Computed values

Zn₃O₂S in #4 by r²SCAN+rVV10 => volumetric mass density 5.20 g/cm^3, energy relative to competing phases 52 meV per atom, cohesive energy E_c 3.69 eV per atom
ScSbN in P4mm by r²SCAN+rVV10 => volumetric mass density 5.69 g/cm^3, energy relative to competing phases 44 meV per atom, cohesive energy E_c 5.40 eV per atom, DOS(E_F) 0.16 per eV per atom
manganese tungsten oxide Mn₂WO₇ in #12 by r²SCAN+U+rVV10 => volumetric mass density 5.63 g/cm^3, energy relative to competing phases 69 meV per atom
Fe₃Pt₅ intermetallic in #72 by r²SCAN => volumetric mass density 16.48 g/cm^3, energy relative to competing phases 15 meV per atom, cohesive energy E_c 5.60 eV per atom, DOS(E_F) 0.52 per eV per atom